Computed values

Compound	Symmetry	Theory	Remark	Energy of mixing from NbSnS3Se and NbSnTe3Se in the Pm structure [meV/atom]
Nb2Sn2TeS5Se2	Cm	PET-OMat-S (machine-learned potential)	doubtful: it includes the strain energy of another functional's geometry	6.602
NbSnTeS2Se	Cm	rev-vdW-DF2	doubtful: it includes the strain energy of another functional's geometry	30.61